Calculated properties

amorphous phase of In-Ga-Zn-O with 5:1:6 cation stoichiometry, O atom (bonded to 1 In and 3 Zn; 3.44 Å from the defect) at an O vacancy (charge 0; the missing O was bonded to 2 In and 1 Ga; nearest metals In at 1.6 Å, Ga at 1.7 Å, In at 2.4 Å, Zn at 3.3 Å and In at 3.6 Å)
functional: r2SCAN
remark: such values missed their lab check; a learned potential made the glass; it may ionize in a larger cell
C_Q (e²qQ/h) of ¹⁷O: -3.32 MHz
asymmetry parameter η of the electric field gradient tensor: 0.76